Computed values

Calculations on Ca4YS5 (001) in I4/mmm (CaS-terminated, with CaS and YS beneath) with r2SCAN yield a work function Φ of 2.25 eV. Calculations on the (100) surface of Mn11Pd21 in P4/mmm (ending in Mn4Pd4 over MnPd7) with r2SCAN yield a work function Φ of 4.48 eV. Calculations on CaCu5-type YFe5 (0001) in P6/mmm (YFe2-terminated, with 3 Fe beneath) with r2SCAN yield a work function Φ of 3.79 eV. Calculations on the (001) surface of W5Mo in Cmmm (ending in W2Mo over 3 W) with r2SCAN yield a work function Φ of 4.75 eV. Calculations on BaMg2Pt2 (101) in I4/mmm (terminated by a half layer of Ba, with Mg beneath) with r2SCAN yield a work function Φ of 2.25 eV. With r2SCAN, we obtain for the (100) surface of CeCoGa in C2/m (ending in Ga over Ce) a work function Φ of 3.29 eV. With r2SCAN, we obtain for TaNbMn2 (100) in P4/mmm (terminated by a half layer of Mn, with TaNb beneath) a work function Φ of 3.88 eV. Calculations on MgMn3Ru3As4 (11-20) in P-6m2 (As-terminated, with MnRu beneath) with r2SCAN yield a work function Φ of 4.37 eV. With r2SCAN, we obtain for Rh2As (110) in Fm-3m (Rh2As-terminated, with Rh2As beneath) a work function Φ of 4.73 eV. With r2SCAN, we obtain for SrIrP (110) in P2_13 (terminated by a half layer of Sr, with SrIrP beneath) a work function Φ of 2.36 eV. Calculations on Zr3C (01-12) in R-3m (Zr-terminated, with ZrC beneath) with r2SCAN yield a work function Φ of 3.10 eV. With r2SCAN, we obtain for U2PtC2 (110) in I4/mmm (U2PtC2-terminated, with U2PtC2 beneath) a work function Φ of 3.07 eV. Calculations on A15 V3Au (100) (terminated by a half layer of V, with V2Au beneath) with r2SCAN yield a work function Φ of 4.13 eV. With r2SCAN, we obtain for CuSnSbS4 (011) in Imma (Sn-terminated, with Cu beneath) a work function Φ of 4.07 eV. Calculations on SmCuSi (10-10) in P6_3/mmc (CuSi-terminated, with CuSi beneath) with r2SCAN yield a work function Φ of 4.62 eV. With r2SCAN, we obtain for A15 Mo3Pt (110) in Pm-3n (terminated by a half layer of Pt, with Mo beneath) a work function Φ of 4.54 eV.